r2SCAN meta-GGA run on LaNiSb (F4̄3m, no. 216) finished: relative energy of the ZrBeSi-type structure = -33 meV atom⁻¹
r2SCAN meta-GGA run on LaPtSb (F4̄3m, no. 216) finished: relative energy of the ZrBeSi-type structure = -39 meV atom⁻¹
r2SCAN meta-GGA run on NaMgSb (F-43m) finished: relative energy of the ZrBeSi-type structure = 48 meV atom⁻¹
r2SCAN meta-GGA run on half-Heusler ZrNiGe finished: relative energy of the ZrBeSi-type structure = 134 meV atom⁻¹
r2SCAN meta-GGA run on ScCuGe (F-43m) finished: relative energy of the ZrBeSi-type structure = -19 meV atom⁻¹
r2SCAN meta-GGA run on ZrNH (F4̄3m, no. 216) finished: relative energy of the ZrBeSi-type structure = 60 meV atom⁻¹
SCAN run on ScAuGe (F4̄3m, no. 216), type: ZrBeSi finished: relative energy of the ZrBeSi-type structure = 110 meV atom⁻¹